Computed values

ZnAuPdMn (No. 119), 197Au Mössbauer spectrum
functional: r²SCAN
Au quadrupole splitting: 0.47 mm/s
Vzz at the Au nucleus: 4.41 ×10²¹ V/m²
gold electric field gradient (EFG) asymmetry parameter: 0.00